Simulation summary

potassium tungsten oxide K2W4O13 [C2, no. 5] by r2SCAN (remark: without LO-TO splitting) => maximum zone-center phonon frequency (no LO-TO splitting) 971 1/cm
GaBr2O4(ClO2) [P21] by r2SCAN (remark: without LO-TO splitting) => maximum zone-center phonon frequency (no LO-TO splitting) 848 1/cm
YSeF [Pmmn, no. 59] by r2SCAN+D4 (remark: without LO-TO splitting) => maximum zone-center phonon frequency (no LO-TO splitting) 364 1/cm
cesium silver gallium fluoride Cs2AgGaF6 [Fm-3m, no. 225] by r2SCAN (remark: without LO-TO splitting) => maximum zone-center phonon frequency (no LO-TO splitting) 513 1/cm
barium scandium protactinium oxide Ba2ScPaO6 [Fm-3m, no. 225] by r2SCAN+rVV10 (remark: without LO-TO splitting) => maximum zone-center phonon frequency (no LO-TO splitting) 787 1/cm
KNaSiF6 [R3, no. 146] by r2SCAN (remark: without LO-TO splitting) => maximum zone-center phonon frequency (no LO-TO splitting) 729 1/cm
sodium yttrium titanium oxide NaYTiO4 [Pnma, no. 62] by r2SCAN (remark: without LO-TO splitting) => maximum zone-center phonon frequency (no LO-TO splitting) 684 1/cm
potassium barium phosphide KBaP [Pnma, no. 62] by r2SCAN+rVV10 (remark: without LO-TO splitting) => maximum zone-center phonon frequency (no LO-TO splitting) 234 1/cm